Simulation summary

Q: What does LDA give for a neutral Se self-interstitial (Se_i) in orthorhombic Sc4BiSe3 (space group #47) (32-atom cell, μi = μi(pure element)) (remark: doubtful: it includes the strain energy of another functional's geometry)?
A: The defect formation enthalpy ΔHf is 0.68 eV.